r2SCAN+rVV10 predicts that NaBi2US6 (R3) has a spin splitting between the valence band edges of 0.10 eV and a CBM offset between the two spin channels of 0.36 eV.
r2SCAN+rVV10 gives CeCs2P2S7 (C2) a spin splitting between the valence band edges of 1.09 eV and a CBM offset between the two spin channels of 0.50 eV.
r2SCAN+U gives KVO(PO4) (P212121) a spin splitting between the valence band edges of 1.86 eV and a CBM offset between the two spin channels of 0.66 eV.
r2SCAN+U predicts that CrMgMn3O8 (C2/m) has a spin splitting between the valence band edges of 1.37 eV and a CBM offset between the two spin channels of 0.68 eV.